Crystal, Symmetry, Case, Functional, Remark, Result
CdSe, F-43m, "inclusion of four hexagonally stacked layers on (111), both faces together", LDA on r2SCAN geometries, not checked against measurements, planar fault energy 12.2 mJ/m²
TiSi2, "Fddd, No. 70", "structure type C54, axis convention c > a > b, tensile axis [110], other σij = 0", DFT (r2SCAN), this method missed its lab check, "theoretical tensile strength, taken at the first true-stress peak 23.0 GPa; ideal strength normalized by Young's modulus 0.078"
"Cu (111), bare", -, "full inhibitor layer of acetone (bound by acetone → C3H5O* + ½ H2), 1.48 nm² supercell, coverage of 4.7 molecules/nm²", r2SCAN+rVV10, the full layer is unfavourable at 200 °C and 100 Pa, mean C–Cu bond distance between adsorbate and surface 2.21 angstrom; mean O–Cu bond distance between adsorbate and surface 2.08 angstrom; mean net Bader charge of the largest adsorbed fragment per molecule -0.52 e; change in the cell's dipole moment from the uninhibited surface (positive if its positive end points outward) 1.45 e Å
Si, -, "B_Si-Pt_Si associate, charge state 0, total spin 1/2, approximate point group C3v", r2SCAN on HSE06 geometries, -, net unpaired spin on all boron atoms combined 0.25 electrons; net unpaired spin on all platinum atoms combined 0.13 electrons; net unpaired spin on all silicon atoms combined 0.62 electrons
the gas-phase abstraction SiHCl3 + NH2 → SiCl3 + NH3, -, -, ωB97M-V//ωB97X-D3(BJ), this method missed its lab check on activation energies, doublet TS enthalpy relative to isolated reactants (T = 298 K) 15.1 kJ mol⁻¹
"Ru (0001), bare", -, "reaction Hf(NO3)4 → HfN4O12* (with its ring open) at a full inhibitor layer of butanethiol (bound by BuSH → C4H9S* + ½ H2; 5.7 per nm²), less one molecule per cell,, lateral cell area 1.57 nm², under 10 Pa of gas", transition-state theory on optB88-vdW//r2SCAN+rVV10, "not checked against measurements; from a constrained structure, not a true saddle; the inhibitors move aside, over an unknown barrier; the top may be a constrained point on the way into the layer; with estimated vibrations", "log10 of the rate constant of the reverse reaction in s⁻¹ at 250 °C 3.0; base-10 logarithm of the reactive sticking coefficient, 250 °C 0.0"
a free-standing (-111) film of 3 cation layers cut from monoclinic (P21/c) ZrO2, -, with 4 × (O replaced by 2 F) on each face per 44 Å² cell, r2SCAN+rVV10, not checked against measurements; the k-mesh can miss a band edge, bulk-referenced electron affinity (average of the two surfaces) 5.54 eV
gas-phase dissociative electron attachment e⁻ + Hf(NMe2)2(OH) → Hf(NMe2)2⁻ + OH, -, -, ωB97M-V//ωB97X-D3(BJ), not checked against measurements, thermodynamic threshold (T = 0 K) 5.45 eV